Simulation summary

Task: estimate the PET-MAD-S 1.6 (machine-learned potential) result for ZrSi5N8 [I-4, no. 82].
Answer: formation energy per atom -1.16 eV per atom

Task: estimate the GGA-PBE result for Pt7NiGe4Si4 [Pm, no. 6] ((001) biaxial strain, ε = +0.5%).
Answer: maximum first-shell bond length around germanium 2.995 Å and out-of-plane strain normal to (001) -0.532 %

Q: What does GGA-PBEsol give for Cs2TiWBr6 [P-3m1]?
A: The calculated bandgap energy is 0.00 eV.

Q: What does RPBE give for GaSb [I-4m2, no. 119] (uniaxially strained by -1.5% along [110])?
A: The frequency of the lowest Γ-point optical mode (negative values denote imaginary frequencies) is 44.24 cm^-1.